Simulation summary

Task: estimate the PET-MAD-S 1.6 (machine-learned potential) result for orthorhombic Hf2VC2N [No. 44].
Answer: isotropic shear modulus μ (Hill approximation) 156.6 GPa, Hill Young's modulus EH 387.6 GPa, ν (Hill average) 0.237, longitudinal sound velocity vl (polycrystalline) 6.410 km/s, transverse acoustic velocity vT in polycrystalline form 3.761 km/s and Debye temperature (elastic) 555.7 K

Q: What does SevenNet-l3i5 (machine-learned potential) give for tetragonal Sr2Ir4CuSb3 [No. 115]?
A: The isotropic shear modulus μ (Hill approximation) is 26.38 GPa, the Hill Young's modulus EH is 73.41 GPa, the second-order elastic constant C11 is 145.7 GPa, the second-order elastic constant C12 is 71.95 GPa, the second-order elastic constant C13 is 111.8 GPa and the second-order elastic constant C33 is 165.2 GPa.

Q: What does PET-OMat-S (machine-learned potential) give for tetragonal Ti2TaVN2 [No. 99]?
A: The isotropic shear modulus μ (Hill approximation) is 90.77 GPa, the Hill Young's modulus EH is 237.6 GPa, the second-order elastic constant C11 is 309.6 GPa, the second-order elastic constant C12 is 160.3 GPa, the second-order elastic constant C13 is 142.1 GPa and the second-order elastic constant C33 is 353.8 GPa.

Task: estimate the PET-OMat-S (machine-learned potential) result for tetragonal Sc4ZrAg5 [No. 123].
Answer: isotropic shear modulus μ (Hill approximation) 24.00 GPa, Hill Young's modulus EH 65.62 GPa, second-order elastic constant C11 95.40 GPa, second-order elastic constant C12 74.35 GPa, second-order elastic constant C13 76.11 GPa and second-order elastic constant C33 95.67 GPa

Q: What does MACE-MPA-0 (machine-learned potential) give for orthorhombic Ta3SiC [No. 63]?
A: The isotropic shear modulus μ (Hill approximation) is 112.2 GPa, the Hill Young's modulus EH is 296.6 GPa, the ν (Hill average) is 0.322, the longitudinal sound velocity vl (polycrystalline) is 5.601 km/s, the transverse acoustic velocity vT in polycrystalline form is 2.871 km/s and the Debye temperature (elastic) is 395.1 K.

Q: What does DFT-LDA give for orthorhombic NOBr [No. 62]?
A: The isotropic shear modulus μ (Hill approximation) is 10.62 GPa, the Hill Young's modulus EH is 27.90 GPa and the ν (Hill average) is 0.313.

Task: estimate the GGA-PBEsol result for orthorhombic CrSn2TaO8 [No. 71].
Answer: isotropic shear modulus μ (Hill approximation) 96.89 GPa, Hill Young's modulus EH 251.9 GPa, largest on-site spin moment 2.465 Bohr magnetons, ν (Hill average) 0.300, longitudinal sound velocity vl (polycrystalline) 6.852 km/s and transverse acoustic velocity vT in polycrystalline form 3.662 km/s

Q: What does r2SCAN meta-GGA give for Mo3Te4 [R-3]?
A: The isotropic shear modulus μ (Hill approximation) is 14.50 GPa, the Hill Young's modulus EH is 38.34 GPa, the second-order elastic constant C11 is 60.60 GPa, the second-order elastic constant C12 is 20.26 GPa, the second-order elastic constant C13 is 28.29 GPa and the second-order elastic constant C33 is 49.16 GPa.

Task: estimate the PET-OMat-S (machine-learned potential) result for cubic K2SnCl6 [Fm-3m].
Answer: isotropic shear modulus μ (Hill approximation) 5.88 GPa, Hill Young's modulus EH 14.99 GPa, second-order elastic constant C11 16.95 GPa, second-order elastic constant C12 8.17 GPa, second-order elastic constant C44 7.15 GPa and ν (Hill average) 0.275

Q: What does PET-OMAD-S (machine-learned potential) give for BaAu2 [P6/mmm]?
A: The isotropic shear modulus μ (Hill approximation) is 16.72 GPa, the Hill Young's modulus EH is 45.08 GPa, the ν (Hill average) is 0.348, the longitudinal sound velocity vl (polycrystalline) is 2.579 km/s, the transverse acoustic velocity vT in polycrystalline form is 1.244 km/s and the Debye temperature (elastic) is 138.4 K.

Task: estimate the rev-vdW-DF2 result for As2Te3 [C2/m] (remark: doubtful: it relaxed to a cell whose proportions differ from the given one's by over 8%).
Answer: isotropic shear modulus μ (Hill approximation) 19.24 GPa, Hill Young's modulus EH 48.73 GPa, second-order elastic constant C11 79.14 GPa, second-order elastic constant C12 23.29 GPa and second-order elastic constant C13 18.89 GPa

Q: What does PET-OMat-S (machine-learned potential) give for rhombohedral Y3InAlN5 [No. 160]?
A: The isotropic shear modulus μ (Hill approximation) is 72.21 GPa, the Hill Young's modulus EH is 188.6 GPa, the second-order elastic constant C11 is 281.6 GPa, the second-order elastic constant C12 is 126.7 GPa, the second-order elastic constant C13 is 83.86 GPa and the second-order elastic constant C33 is 308.2 GPa.

Task: estimate the r2SCAN meta-GGA result for trigonal CdHgZnS3 [No. 156].
Answer: isotropic shear modulus μ (Hill approximation) 19.34 GPa, Hill Young's modulus EH 52.65 GPa, second-order elastic constant C11 89.94 GPa, second-order elastic constant C12 45.99 GPa and second-order elastic constant C13 46.75 GPa

Q: What does PET-OMat-S (machine-learned potential) give for monoclinic Mn2Co2PtNi3 [No. 12] (remark: not the ground state)?
A: The isotropic shear modulus μ (Hill approximation) is 80.21 GPa, the Hill Young's modulus EH is 213.6 GPa, the maximum phonon frequency at Γ (simulation cell) is 332.3 cm-1, the ν (Hill average) is 0.332, the longitudinal sound velocity vl (polycrystalline) is 5.562 km/s and the transverse acoustic velocity vT in polycrystalline form is 2.792 km/s.

Q: What does MACE-MPA-0+D3(BJ) (machine-learned potential) give for NbSBr2 [C2]?
A: The isotropic shear modulus μ (Hill approximation) is 20.96 GPa, the Hill Young's modulus EH is 49.50 GPa and the ν (Hill average) is 0.181.

Q: What does SevenNet-0 (machine-learned potential) give for cubic Li2ZnSn [No. 216]?
A: The isotropic shear modulus μ (Hill approximation) is 5.92 GPa, the Hill Young's modulus EH is 16.93 GPa, the second-order elastic constant C11 is 41.66 GPa, the second-order elastic constant C12 is 39.63 GPa, the second-order elastic constant C44 is 15.21 GPa and the ν (Hill average) is 0.430.

Q: What does SevenNet-l3i5 (machine-learned potential) give for monoclinic Mg2Cd3ZnO6 [No. 10]?
A: The isotropic shear modulus μ (Hill approximation) is 42.54 GPa, the Hill Young's modulus EH is 113.3 GPa, the ν (Hill average) is 0.332, the longitudinal sound velocity vl (polycrystalline) is 5.256 km/s, the transverse acoustic velocity vT in polycrystalline form is 2.635 km/s and the Debye temperature (elastic) is 380.6 K.

Task: estimate the PET-OMat-S (machine-learned potential) result for orthorhombic LiMgLa2Ir2Si4 [No. 21].
Answer: isotropic shear modulus μ (Hill approximation) 57.81 GPa, Hill Young's modulus EH 147.3 GPa, ν (Hill average) 0.274, longitudinal sound velocity vl (polycrystalline) 5.043 km/s, transverse acoustic velocity vT in polycrystalline form 2.813 km/s and Debye temperature (elastic) 353.8 K

Task: estimate the MACE-MPA-0 (machine-learned potential) result for trigonal Co2NiPt3 [No. 156].
Answer: isotropic shear modulus μ (Hill approximation) 67.58 GPa, Hill Young's modulus EH 184.2 GPa, second-order elastic constant C11 380.8 GPa, second-order elastic constant C12 185.8 GPa, second-order elastic constant C13 145.2 GPa and second-order elastic constant C33 316.5 GPa

Q: What does MACE-MPA-0 (machine-learned potential) give for tetragonal CaMgZnSi2 [No. 119] (lattice fixed to that of CaAgZnSi2)?
A: The isotropic shear modulus μ (Hill approximation) is 35.25 GPa, the Hill Young's modulus EH is 90.89 GPa, the second-order elastic constant C11 is 120.1 GPa, the second-order elastic constant C12 is 25.75 GPa, the second-order elastic constant C13 is 54.42 GPa and the second-order elastic constant C33 is 153.6 GPa.

Q: What does MACE-MPA-0+D3(BJ) (machine-learned potential) give for trigonal ScGaAlN3 [No. 156]?
A: The isotropic shear modulus μ (Hill approximation) is 123.4 GPa, the Hill Young's modulus EH is 315.3 GPa, the second-order elastic constant C11 is 447.3 GPa, the second-order elastic constant C12 is 156.8 GPa, the second-order elastic constant C13 is 111.1 GPa and the second-order elastic constant C33 is 476.8 GPa.

Task: estimate the PET-OMAD-S (machine-learned potential) result for orthorhombic HfRh5 [No. 65].
Answer: isotropic shear modulus μ (Hill approximation) 128.6 GPa, Hill Young's modulus EH 327.0 GPa, ν (Hill average) 0.272, longitudinal sound velocity vl (polycrystalline) 5.538 km/s, transverse acoustic velocity vT in polycrystalline form 3.101 km/s and Debye temperature (elastic) 422.9 K

Task: estimate the PET-MAD-S 1.6 (machine-learned potential) result for orthorhombic Pb2ZnSSe2 [No. 36].
Answer: isotropic shear modulus μ (Hill approximation) 8.92 GPa, Hill Young's modulus EH 23.11 GPa, ν (Hill average) 0.295, longitudinal sound velocity vl (polycrystalline) 2.168 km/s, transverse acoustic velocity vT in polycrystalline form 1.169 km/s and Debye temperature (elastic) 127.3 K

Task: estimate the GGA-PBEsol result for HgCd3S3Te [R3m].
Answer: isotropic shear modulus μ (Hill approximation) 15.05 GPa, Hill Young's modulus EH 41.32 GPa, second-order elastic constant C11 79.44 GPa, second-order elastic constant C12 43.75 GPa, second-order elastic constant C13 39.04 GPa and second-order elastic constant C33 86.67 GPa